{"formula": "GaAl3N2As2", "sg": "Cm", "case": "-1% biaxial strain in the (010) plane", "xc": "HSE06 hybrid DFT", "calculated minimum vertical band gap [eV]": 0.837}